Ga<sub>6</sub>Te<sub>5</sub>Se (Cm, No. 8), 2D form, thickness 1 layer; MACE-MPA-0+D3(BJ) (machine-learned potential); formation enthalpy: -0.28 eV/atom
Ru<sub>4</sub>Pt (P6<sub>3</sub>/mmc, No. 194), (10-10) face, film 4.7 angstroms in thickness; r2SCAN; near-Fermi-level density of states (DOS, window half-width ≈ 0.2 eV): 1.238 states/eV per atom
Ta<sub>5</sub>Pd (P4/mmm, No. 123), (110) face, film 7.0 angstroms in thickness; HSE06; near-Fermi-level density of states (DOS, window half-width ≈ 0.2 eV): 0.871 states/eV per atom
2H-WTe<sub>2</sub> (P6<sub>3</sub>/mmc, No. 194), As<sub>Te</sub> center, 1 in every 16 substituted; rev-vdW-DF2; energy of substitution: 0.59 eV
V<sub>3</sub>C (Cmcm, No. 63); SOGGA11; near-Fermi-level density of states (DOS, window half-width ≈ 0.4 eV): 0.590 states/eV per atom
Al3P2Sb (Imm2), (010) surface, 12.1 Å film; optB86b-vdW; calculated minimum direct band gap: 0.916 eV
4Hb-TaS<sub>2</sub>, Na<sub>Ta</sub> center (site 2 of 2), 1 in every 12 substituted; r²SCAN+SOC; near-Fermi-level density of states (DOS, window half-width ≈ 0.4 eV): 0.459 states/eV per atom
HgBi<sub>2</sub> (P-3m1, No. 164); r²SCAN+D4 (remark: doubtful); Fermi-surface average of v<sub>F</sub>: 7.227 10⁵ m/s
NbWMoSe<sub>6</sub> (Cm, No. 8), N<sub>Se</sub> center (site 3 of 6), 1 in every 18 substituted; HSE06+D3(BJ); near-Fermi-level density of states (DOS, window half-width ≈ 0.4 eV): 0.257 states/eV per atom
Sn2SSe3 (Cm), sheet, 2 layers; PET-OMat-S+D3(BJ) (machine-learned potential); cleavage energy E<sub>cl</sub>: 0.37 J/m²
MgMn2Rh3 (P4/mmm), neutral Rh-on-Mn antisite, 24-atom cell; HSE06; near-Fermi-level density of states (DOS, window half-width ≈ 0.4 eV): 0.482 states/eV per atom; spin polarization ratio near the Fermi energy: 13.42 %; highest spin magnetic moment among all atomic sites: 4.220 Bohr magnetons
BaAgGa<sub>3</sub> (I4mm, No. 107), (100) face, film 6.7 angstroms in thickness; HSE06; WF: 3.21 eV
BaRhCu<sub>2</sub> (R3m, No. 160); PBEsol; minimum optical phonon frequency ω<sub>min</sub> at the Γ point (imaginary modes negative): 41.75 cm-1
Nb<sub>6</sub>Mo (C2/m, No. 12), (100) face, film 15.3 angstroms in thickness; LDA; near-Fermi-level density of states (DOS, window half-width ≈ 0.2 eV): 1.148 states/eV per atom
Mg<sub>4</sub>La<sub>2</sub>PtAg (Amm2, No. 38), (010) face, film 4.4 angstroms in thickness; HISS (remark: doubtful: it includes the strain energy of another functional's geometry); specific surface energy: 0.92 J/m²
Fe9CoPt2 (P4/mmm), Ag substituting for Fe (site 3 of 4), 1 in 18; TM (remark: doubtful: it includes the strain energy of another functional's geometry); energy of substitution: 1.01 eV
MoIr3 (P63/mmc), (10-10) surface, 9.5 Å film; r2SCAN; near-Fermi-level density of states (DOS, window half-width ≈ 0.2 eV): 0.609 states/eV per atom
InGa<sub>4</sub>P<sub>4</sub>As (Cm, No. 8), (010) face, film 5.9 angstroms in thickness; PET-MAD-S 1.6 (machine-learned potential); specific surface energy: 0.83 J/m²
CdZn<sub>4</sub>Se<sub>4</sub>Te (Imm2, No. 44), (100) face, film 8.2 angstroms in thickness; MACE-MPA-0+D3(BJ) (machine-learned potential); specific surface energy: 0.46 J/m²
FePd<sub>2</sub>Zn (P4/mmm, No. 123); SevenNet-l3i5 (machine-learned potential); formation enthalpy: -0.30 eV/atom
MnCr<sub>2</sub>GeSe<sub>6</sub> (R3, No. 146), neutral Va<sub>Cr</sub> center (site 1 of 2), supercell size: 30 atoms, reference: pure elements; PBEsol; E<sub>f</sub>: 1.26 eV
Rb<sub>4</sub>ZrTiSb<sub>4</sub> (I222, No. 23); PBEsol (remark: doubtful: the gap is so narrow that the bands may be inverted); orientationally averaged effective hole mass (harmonic average): 0.371 m_e
Ti<sub>4</sub>TaRu (C2/m, No. 12), (010) face, film 6.7 angstroms in thickness; r2SCAN; near-Fermi-level density of states (DOS, window half-width ≈ 0.2 eV): 1.315 states/eV per atom
NiCu2Zn3 (P-3m1); PBEsol; near-Fermi-level density of states (DOS, window half-width ≈ 0.4 eV): 0.349 states/eV per atom
CoNiGeSi (Pmm2); PBEsol; near-Fermi-level density of states (DOS, window half-width ≈ 0.2 eV): 0.425 states/eV per atom; Fermi-surface average of v<sub>F</sub>: 3.647 10⁵ m/s; spin polarization ratio near the Fermi energy: -32.46 %; highest spin magnetic moment among all atomic sites: 0.328 Bohr magnetons
chalcopyrite CuAlS<sub>2</sub>, Zr<sub>Al</sub> center, 1 in every 10 substituted; r²SCAN+D3(BJ); calculated largest eigenvalue gap in the neighborhood of the Fermi level: 1.253 eV; calculated energy gap between occupied and unoccupied states: 0.726 eV [measured: undoped CuAlS2 (chalcopyrite, I-42d): band gap = 3.5 eV (direct)]
KRh<sub>2</sub>P<sub>2</sub> (I4/mmm, No. 139), (101) face, film 11.1 angstroms in thickness; r2SCAN; near-Fermi-level density of states (DOS, window half-width ≈ 0.2 eV): 0.457 states/eV per atom
Co<sub>3</sub>Ga, thin film exposing the (100) face, around 7 angstroms thick, outermost gallium swapped out for tin; HSE06; magnetic moment: 1.29 μB per atom
Zn<sub>2</sub>SnSiAs<sub>4</sub> (I-42m, No. 121), (100) face, film 8.5 angstroms in thickness; r2SCAN; CBM depth below vacuum: 4.84 eV
Pt2Ag7 (P-62m); PBEsol; near-Fermi-level density of states (DOS, window half-width ≈ 0.4 eV): 0.381 states/eV per atom
Al<sub>6</sub>B<sub>2</sub>N<sub>2</sub>AsP<sub>5</sub> (P1, No. 1); PBEsol (remark: doubtful: it relaxed to a cell whose proportions differ from the given one's by over 8%); formation enthalpy: -0.42 eV/atom
La<sub>2</sub>Rh<sub>4</sub>Ge<sub>3</sub>Si (P-4m2, No. 115); HSE06; near-Fermi-level density of states (DOS, window half-width ≈ 0.4 eV): 0.456 states/eV per atom